Computed values

We ran HSE06 on r2SCAN geometries on a Ga atom (with a share of the trapped electrons; neighbours O at 1.84, 1.88 and 1.89 Å; nearest metal Zn at 2.56 Å; 1.67 Å from the defect) at an O vacancy holding one H (charge -1; as H on metal; the missing O was bonded to 1 Ga and 2 Zn; nearest metals Zn at 1.3 Å, Zn at 1.6 Å, Ga at 1.7 Å, In at 3.1 Å and Zn at 3.5 Å) in amorphous InGaZnO4 of low density (5.24 g/cm³) (remark: such values missed their lab check; a learned potential made the glass; metals trap two of the electrons, and in HSE06 such forms are almost never as stable as charge +1) and found that its ⁷¹Ga quadrupole coupling constant (C_Q) is -8.6 MHz and its electric field gradient asymmetry parameter is 0.54.